formula  case  functional  remark  result
reaction Ru(Me-amd)2(CO)2* → Ru(Me-amd)(CO)2* + Me-amd* on Ru(10-15) precovered with 11.8 H per nm²  1.69 nm² cell, Me-amd: N,N'-dimethylacetamidinate  harmonic transition-state theory on rev-vdW-DF2  this method missed its lab check on clean surfaces' barriers; the barrier may be far too high, as the path may not begin at the reactant's lowest pose; the saddle has no imaginary mode on a rigid slab; any barrier to entering the layer is left out; may be too fast, as any rise to the separated fragments isn't counted  log10 of the reactive uptake coefficient at 300 °C, excluding site blocking by the layer 0.0
the reaction Al(CH3)2Cl* → Al(CH3)2* + Cl* on Al-terminated θ-CuAl2(001) precovered with 2.2 hfac per nm²  1.83 nm² cell, hfac: hexafluoroacetylacetonate  harmonic transition-state theory on optB88-vdW//rev-vdW-DF2  the same calculation in rev-vdW-DF2 missed its lab check on clean surfaces' barriers; the layer has a lower arrangement that the search missed; the surface itself rearranges; counts from the reactant's rearranged layer; the top may be too high, as its layer is in a higher form than the reactant's; the search may have missed a lower arrangement of the layer; any barrier to entering the layer is left out; may be too fast, as any rise to the separated fragments isn't counted  log10 of the reactive uptake coefficient at 300 °C, excluding site blocking by the layer -1.4
elementary step H2O* → OH* + H* over Mo(110) in the presence of 1.7 adsorbed PhEt molecules per nm²  1.75 nm² cell, PhEt: ethylbenzene  harmonic transition-state theory on optB88-vdW//rev-vdW-DF2  the same calculation in rev-vdW-DF2 missed its lab check on clean surfaces' barriers; the search may have missed a lower arrangement of the layer; any barrier to entering the layer is left out  log10 of the reactive uptake coefficient at 300 °C, excluding site blocking by the layer -1.0
reaction Rh(C2H4)2(acac)* → Rh(CH3C(O)CHC(CH2)O)(C2H4)2* + H* on Rh(111) precovered with 11.4 Al per nm²  1.57 nm² cell, acac: acetylacetonate  harmonic transition-state theory on r2SCAN+rVV10//rev-vdW-DF2  the same calculation in rev-vdW-DF2 missed its lab check on clean surfaces' barriers; the layer has a lower arrangement that the search missed; the barrier may be far too high, as the path may not begin at the reactant's lowest pose; the surface itself rearranges; the search may have missed a lower arrangement of the layer; the slab's lower magnetic state isn't used; may be too fast, as any rise to the separated fragments isn't counted  log10 γ at 300 °C, γ = reaction probability per gas-surface collision 0.0